Crystal, Symmetry, Method, Result
Mg2Mn3O8, "P63mc, no. 186", r²SCAN+U, average atomic basin volume of magnesium from Bader analysis 4.8 Å³; average atomic basin volume of manganese from Bader analysis 6.7 Å³; average atomic basin volume of oxygen from Bader analysis 12.8 Å³
CaLa2As3, "P-3m1, no. 164", r²SCAN+rVV10, average atomic basin volume of calcium from Bader analysis 14.6 Å³; average atomic basin volume of lanthanum from Bader analysis 22.9 Å³; average atomic basin volume of arsenic from Bader analysis 37.1 Å³
Zr4Os2N, "Fd-3m, no. 227", DFT-r2SCAN, average atomic basin volume of zirconium from Bader analysis 13.6 Å³; average atomic basin volume of osmium from Bader analysis 25.9 Å³; average atomic basin volume of nitrogen from Bader analysis 12.5 Å³
CuZnP2O7, "P-1, no. 2", r²SCAN+U, average atomic basin volume of copper from Bader analysis 10.2 Å³; average atomic basin volume of zinc from Bader analysis 8.9 Å³; average atomic basin volume of phosphorus from Bader analysis 2.7 Å³; average atomic basin volume of oxygen from Bader analysis 13.5 Å³
HfZrTiNi2Pd2As4, Pm, DFT-r2SCAN, average atomic basin volume of hafnium from Bader analysis 13.3 Å³; average atomic basin volume of zirconium from Bader analysis 14.1 Å³; average atomic basin volume of titanium from Bader analysis 10.6 Å³; average atomic basin volume of nickel from Bader analysis 12.6 Å³; average atomic basin volume of palladium from Bader analysis 18.4 Å³; average atomic basin volume of arsenic from Bader analysis 20.8 Å³
Mo3(PO4)4, P21/c, r²SCAN+U, average atomic basin volume of molybdenum from Bader analysis 11.3 Å³; average atomic basin volume of phosphorus from Bader analysis 2.8 Å³; average atomic basin volume of oxygen from Bader analysis 15.7 Å³
Ba2RuF8, "C2/m, no. 12", DFT-r2SCAN, average atomic basin volume of barium from Bader analysis 24.5 Å³; average atomic basin volume of ruthenium from Bader analysis 10.7 Å³; average atomic basin volume of fluorine from Bader analysis 16.3 Å³
TlSrYCl6, "P-31c, no. 163", r²SCAN+rVV10, average atomic basin volume of thallium from Bader analysis 33.1 Å³; average atomic basin volume of strontium from Bader analysis 19.1 Å³; average atomic basin volume of yttrium from Bader analysis 13.9 Å³; average atomic basin volume of chlorine from Bader analysis 36.3 Å³
TmIrGe, Pnma, DFT-r2SCAN, average atomic basin volume of thulium from Bader analysis 14.4 Å³; average atomic basin volume of iridium from Bader analysis 23.2 Å³; average atomic basin volume of germanium from Bader analysis 16.4 Å³
Sn3O4, "P21/c, no. 14", r²SCAN+rVV10, average atomic basin volume of tin from Bader analysis 19.1 Å³; average atomic basin volume of oxygen from Bader analysis 13.9 Å³
rhombohedral LaAlO3, "R-3c, no. 167", DFT-r2SCAN, average atomic basin volume of lanthanum from Bader analysis 16.5 Å³; average atomic basin volume of aluminum from Bader analysis 3.1 Å³; average atomic basin volume of oxygen from Bader analysis 11.6 Å³
TiIrPtZn, "F-43m, no. 216", DFT-r2SCAN, average atomic basin volume of titanium from Bader analysis 8.7 Å³; average atomic basin volume of iridium from Bader analysis 19.8 Å³; average atomic basin volume of platinum from Bader analysis 19.3 Å³; average atomic basin volume of zinc from Bader analysis 10.3 Å³
Ca2AuZn3Al4, "P-4m2, no. 115", DFT-r2SCAN, average atomic basin volume of calcium from Bader analysis 14.4 Å³; average atomic basin volume of gold from Bader analysis 31.5 Å³; average atomic basin volume of zinc from Bader analysis 25.2 Å³; average atomic basin volume of aluminum from Bader analysis 14.5 Å³
BaBePuN3, "P21/m, no. 11", DFT-r2SCAN, average atomic basin volume of barium from Bader analysis 25.2 Å³; average atomic basin volume of beryllium from Bader analysis 1.6 Å³; average atomic basin volume of plutonium from Bader analysis 16.1 Å³; average atomic basin volume of nitrogen from Bader analysis 16.5 Å³
Cu2Sb3, R-3c, DFT-r2SCAN, average atomic basin volume of copper from Bader analysis 14.0 Å³; average atomic basin volume of antimony from Bader analysis 26.6 Å³
Rb2NaTlBr6, "P21/c, no. 14", r²SCAN+rVV10, average atomic basin volume of rubidium from Bader analysis 28.8 Å³; average atomic basin volume of sodium from Bader analysis 9.3 Å³; average atomic basin volume of thallium from Bader analysis 19.3 Å³; average atomic basin volume of bromine from Bader analysis 40.6 Å³
HfCoRhZn, "F-43m, no. 216", DFT-r2SCAN, average atomic basin volume of hafnium from Bader analysis 12.5 Å³; average atomic basin volume of cobalt from Bader analysis 14.0 Å³; average atomic basin volume of rhodium from Bader analysis 18.8 Å³; average atomic basin volume of zinc from Bader analysis 12.3 Å³
Ca4Ag3Sn, "Pmm2, no. 25", DFT-r2SCAN, average atomic basin volume of calcium from Bader analysis 16.2 Å³; average atomic basin volume of silver from Bader analysis 37.4 Å³; average atomic basin volume of tin from Bader analysis 43.2 Å³
MgNpO4, Cmmm, r²SCAN+U, average atomic basin volume of magnesium from Bader analysis 4.9 Å³; average atomic basin volume of neptunium from Bader analysis 14.1 Å³; average atomic basin volume of oxygen from Bader analysis 13.8 Å³
La2FeGe3, Fmmm, DFT-r2SCAN, average atomic basin volume of lanthanum from Bader analysis 23.0 Å³; average atomic basin volume of iron from Bader analysis 18.3 Å³; average atomic basin volume of germanium from Bader analysis 24.4 Å³
ScZrIn3, "P21/c, no. 14", DFT-r2SCAN, average atomic basin volume of scandium from Bader analysis 13.5 Å³; average atomic basin volume of zirconium from Bader analysis 19.0 Å³; average atomic basin volume of indium from Bader analysis 26.9 Å³
Hf2PtCu3, "P4mm, no. 99", DFT-r2SCAN, average atomic basin volume of hafnium from Bader analysis 13.4 Å³; average atomic basin volume of platinum from Bader analysis 21.2 Å³; average atomic basin volume of copper from Bader analysis 15.1 Å³
Ra4YMn3O12, R-3m, r²SCAN+U, average atomic basin volume of radium from Bader analysis 25.2 Å³; average atomic basin volume of yttrium from Bader analysis 11.8 Å³; average atomic basin volume of manganese from Bader analysis 6.6 Å³; average atomic basin volume of oxygen from Bader analysis 13.0 Å³
Mg2AgZn16, "R3m, no. 160", DFT-r2SCAN, average atomic basin volume of magnesium from Bader analysis 7.2 Å³; average atomic basin volume of silver from Bader analysis 20.0 Å³; average atomic basin volume of zinc from Bader analysis 16.1 Å³
KHTeO3, "P-1, no. 2", DFT-r2SCAN, average atomic basin volume of potassium from Bader analysis 20.7 Å³; average atomic basin volume of hydrogen from Bader analysis 1.6 Å³; average atomic basin volume of tellurium from Bader analysis 20.4 Å³; average atomic basin volume of oxygen from Bader analysis 18.0 Å³
YbCmTe3, "Cmcm, no. 63", r²SCAN+rVV10, average atomic basin volume of ytterbium from Bader analysis 16.6 Å³; Bader basin volume averaged over Cm sites 22.0 Å³; average atomic basin volume of tellurium from Bader analysis 40.4 Å³
RbCmCl4, P-1, r²SCAN+rVV10, average atomic basin volume of rubidium from Bader analysis 27.6 Å³; Bader basin volume averaged over Cm sites 19.0 Å³; average atomic basin volume of chlorine from Bader analysis 31.7 Å³
Hf2TiNi3, "Pmmn, no. 59", DFT-r2SCAN, average atomic basin volume of hafnium from Bader analysis 14.4 Å³; average atomic basin volume of titanium from Bader analysis 9.7 Å³; average atomic basin volume of nickel from Bader analysis 17.5 Å³
Mg2IrSn2, "C2/m, no. 12", DFT-r2SCAN, average atomic basin volume of magnesium from Bader analysis 7.1 Å³; average atomic basin volume of iridium from Bader analysis 33.0 Å³; average atomic basin volume of tin from Bader analysis 30.4 Å³
C3H8N2O6Zn, "P212121, no. 19", r²SCAN+rVV10, average atomic basin volume of nitrogen from Bader analysis 13.7 Å³; average atomic basin volume of hydrogen from Bader analysis 4.2 Å³; average atomic basin volume of zinc from Bader analysis 8.7 Å³; average atomic basin volume of carbon from Bader analysis 6.4 Å³; average atomic basin volume of oxygen from Bader analysis 15.8 Å³
CsTa4S8, R-3m, r²SCAN+rVV10, average atomic basin volume of cesium from Bader analysis 38.3 Å³; average atomic basin volume of tantalum from Bader analysis 12.3 Å³; average atomic basin volume of sulfur from Bader analysis 26.3 Å³
Sr2Pd3GaAl4, "P-4m2, no. 115", DFT-r2SCAN, average atomic basin volume of strontium from Bader analysis 18.5 Å³; average atomic basin volume of palladium from Bader analysis 31.3 Å³; average atomic basin volume of gallium from Bader analysis 25.0 Å³; average atomic basin volume of aluminum from Bader analysis 11.7 Å³